polar orthorhombic (Pca21) Hf0.5Zr0.5O2 with Si on 6.25% of the cation sites, (001) film at -3% biaxial strain, one quasi-random Hf15Zr15Si2O64 cell, single domain, axis 1 the long one and 3 along the polarization as counted from fluorite by r2SCAN meta-GGA (remark: not checked against measurements) -> elastic constant C44 91 GPa, elastic constant C55 97 GPa, elastic constant C66 131 GPa
polar orthorhombic (Pca21) Hf0.5Zr0.5O2 with Sr on 3.12% of the cation sites and compensating vacancies on 1.56% of the O sites, ε_biax = -3%, (001) film, one Zr16Hf15SrO63 SQS, monodomain, axes: 1 long, 3 along P (P = 0 in fluorite) by DFT (PBEsol) (remark: not checked against measurements) -> elastic constant C44 87 GPa, elastic constant C55 94 GPa, elastic constant C66 135 GPa
polar orthorhombic (Pca21) Hf0.5Zr0.5O2 with Al on 6.25% of the cation sites, compensating vacancies on 1.56% of the O sites and uncompensated vacancies on 3.12% of the O sites, stress-free, one quasi-random Hf15Zr15Al2O61 cell, single domain, axis 1 the long one and 3 along the polarization as counted from fluorite by DFT-LDA (remark: not checked against measurements) -> elastic constant C44 78 GPa, elastic constant C55 78 GPa, elastic constant C66 121 GPa
Al,Y-codoped polar orthorhombic (Pca2_1) Hf0.5Zr0.5O2 with Al on 3.12% and Y on 3.12% of the cation sites and compensating vacancies on 1.56% of the O sites, at zero stress, single quasirandom Hf15Zr15AlYO63 supercell without domain walls, tensor axes: 1 long axis, 3 along P (P = 0 in fluorite) by DFT-LDA (remark: not checked against measurements) -> elastic constant C44 82 GPa, elastic constant C55 83 GPa, elastic constant C66 120 GPa
Y-doped ferroelectric HfO2 (Pca21, 12.5% cation substitution, 3.12% of O sites vacant for charge compensation) with dopants filling adjacent (001) cation planes one after another, zero stress, Hf28Y4O62 supercell, single domain, axis 1 ∥ long axis, axis 3 ∥ P (fluorite reference) by r²SCAN+rVV10 (remark: not checked against measurements; a more distorted form of the stress-free polar phase is lower) -> elastic constant C44 86 GPa, elastic constant C55 82 GPa, elastic constant C66 112 GPa
polar orthorhombic (Pca21) HfO2 with In on 6.25% of the cation sites and Nb on 6.25% of the cation sites, stress-free, one quasi-random Hf28In2Nb2O64 cell, single domain, axis 1 the long one and 3 along the polarization as counted from fluorite by DFT (PBEsol) (remark: not checked against measurements) -> elastic constant C44 88 GPa, elastic constant C55 86 GPa, elastic constant C66 126 GPa
polar orthorhombic (Pca21) ZrO2 with Be on 6.25% of the cation sites and compensating vacancies on 3.12% of the O sites, at zero stress, single quasirandom Zr30Be2O62 supercell without domain walls, tensor axes: 1 long axis, 3 along P (P = 0 in fluorite) by r2SCAN meta-GGA (remark: not checked against measurements) -> elastic constant C44 71 GPa, elastic constant C55 68 GPa, elastic constant C66 99 GPa
HfO2 (Pca2₁), monodomain (011) film at a biaxial strain of -1%, Voigt axes set with 1 on the long axis and 3 on the polarization vector counted from the fluorite structure by r²SCAN+rVV10 (remark: not checked against measurements) -> elastic constant C44 100 GPa, elastic constant C55 106 GPa, elastic constant C66 149 GPa
Pca21-phase ZrO2 with silicon on 6.25% of its cation sites and charge-uncompensated vacancies on 1.56% of its O sites, at zero stress, single quasirandom Zr30Si2O63 supercell without domain walls, tensor axes: 1 long axis, 3 along P (P = 0 in fluorite) by DFT-LDA (remark: not checked against measurements) -> elastic constant C44 77 GPa, elastic constant C55 61 GPa, elastic constant C66 101 GPa
polar orthorhombic (Pca21) ZrO2 with Ba on 3.12% of the cation sites and Ta on 6.25% of the cation sites, at zero stress, single quasirandom Zr29Ta2BaO64 supercell without domain walls, tensor axes: 1 long axis, 3 along P (P = 0 in fluorite) by DFT (PBEsol) (remark: not checked against measurements) -> elastic constant C44 78 GPa, elastic constant C55 79 GPa, elastic constant C66 113 GPa
polar orthorhombic (Pca21) Hf0.5Zr0.5O2 with Ca on 3.12% of the cation sites and compensating vacancies on 1.56% of the O sites, ε_biax = -1%, (001) film, one Zr16Hf15CaO63 SQS, monodomain, axes: 1 long, 3 along P (P = 0 in fluorite) by DFT (PBEsol) (remark: not checked against measurements) -> elastic constant C44 83 GPa, elastic constant C55 85 GPa, elastic constant C66 122 GPa
polar orthorhombic (Pca21) ZrO2 with Sc on 6.25% of the cation sites and F on 3.12% of the anion sites, at zero stress, single quasirandom Zr30Sc2O62F2 supercell without domain walls, tensor axes: 1 long axis, 3 along P (P = 0 in fluorite) by HSE06 hybrid DFT (remark: not checked against measurements) -> elastic constant C44 87 GPa, elastic constant C55 80 GPa, elastic constant C66 117 GPa